Calculated properties

We ran r2SCAN on ordered Ga₀.₅Al₁.₅O₃ (R3̄) (R-3 order with 50% unlike pairs) (remark: doubtful: it includes the strain energy of another functional's geometry) and found that its ΔE vs. R3 order is 3.285 meV atom⁻¹.